Simulation summary

r2SCAN+rVV10 gives the (011) surface of Ca2GaSbS5 (space group Pnma) a valence band maximum below the vacuum level of 5.08 eV. DFT (r2SCAN) predicts that the (201) surface of AlNbO4 (space group C2/m) has a valence band maximum below the vacuum level of 7.35 eV. DFT (r2SCAN) gives the (10-1) face of LiBaBO3 (space group P2_1/c) a valence band maximum below the vacuum level of 4.47 eV. DFT (r2SCAN) predicts that the (112) face of MgZnS2 (space group P-4m2) has a valence band maximum below the vacuum level of 6.50 eV. DFT (r2SCAN) gives the (101) surface of BaO3 (space group P-421m) a valence band maximum below the vacuum level of 3.88 eV. r2SCAN+rVV10 gives the (100) face of Sr2Sn(OH)8 (space group P2_1/c) a valence band maximum below the vacuum level of 5.72 eV. DFT (r2SCAN) gives the (100) face of Ca3PI3 (space group I4_132) a valence band maximum below the vacuum level of 4.85 eV. DFT (r2SCAN) gives the (001) surface of RbAlP (space group C2/m) a valence band maximum below the vacuum level of 1.07 eV. DFT (r2SCAN) gives the (10-12) surface of K3BrCl2 (space group P-3m1) a valence band maximum below the vacuum level of 6.12 eV. DFT (r2SCAN) predicts that the (010) face of Ca2Nb2O7 (calcium pyroniobate) (space group Cmcm) has a valence band maximum below the vacuum level of 5.93 eV. r2SCAN+rVV10 predicts that the (111) surface of C7H2N2S2F3 (space group P-1) has a valence band maximum below the vacuum level of 5.04 eV. DFT (r2SCAN) gives the (110) surface of CuNbO3 (space group C2/m) a valence band maximum below the vacuum level of 6.37 eV.